Simulation summary

* Si (silicon), carbon-sulfur pair (C_Si–S_Si), charge +1, spin 1/2, about C3v symmetry, nucleus: Si with 1 C at 1.91 Å and 3 Si at 2.37 to 2.41 Å, 1.91 Å from the atom with the most spin, mean of 3 alike: HSE (remark: sensitive to the k-mesh; rough, as it's sensitive to the k-mesh; the isotropic part lacks core polarization) principal ²⁹Si hyperfine value (smallest in size) 31.7 MHz, principal ²⁹Si hyperfine value (middle in size) 32.7 MHz, principal ²⁹Si hyperfine value (largest in size) 34.7 MHz
* 4H-silicon carbide (space group No. 186), vacancy-vacancy pair (V_C–V_Si), 4H polytype, charge +1, spin 3/2, on the hexagonal site of C and the hexagonal site of Si, about C3v symmetry, nucleus: Si with 4 C at 1.84 to 1.90 Å, 1.84 Å from the atom with the most spin, mean of 6 alike: HSE (remark: a state with opposed spins is lower; not HSE06's ground state; the isotropic part lacks core polarization) principal ²⁹Si hyperfine value (smallest in size) 10.5 MHz, principal ²⁹Si hyperfine value (middle in size) 10.8 MHz, principal ²⁹Si hyperfine value (largest in size) 11.3 MHz
* beta-silicon nitride, silicon antisite on the nitrogen site, charge 0, spin 1/2, on the N site with 3 Si at a mean 1.73 Å, about C3h symmetry, nucleus: Si with 3 Si at 2.12 Å, part of the defect and with the most spin: HSE (remark: this charge is never the stable one; the isotropic part lacks core polarization) principal ²⁹Si hyperfine value (smallest in size) 0.95 MHz, principal ²⁹Si hyperfine value (middle in size) 0.95 MHz, principal ²⁹Si hyperfine value (largest in size) -240 MHz